Calculated properties

formula, space group, system, theory, result
antiperovskite copper palladium nitride, -, "Pb on the Pd site, sublattice concentration 1/8", r2SCAN, "near-Fermi-level density of states (DOS, window half-width ≈ 0.4 eV) 0.187 states/eV per atom"
In4AsP3S4, "Cm, No. 8", -, r2SCAN, mean atomic volume 21.1 Å3/atom
ScNaK2F6(100), "I4/m, No. 87", slab thickness = 8.9 Å, r2SCAN, surface energy 0.69 J m-2
LaOH, "R-3m, No. 166", "neutral Li at an interstitial site, 24-atom supercell, elemental reference states", MACE-MPA-0 (machine-learned potential), energy of formation 0.47 eV